[HISS] titanium tungsten silicide (TiWSi) in #62: mean atomic volume = 14.9 Å³ per atom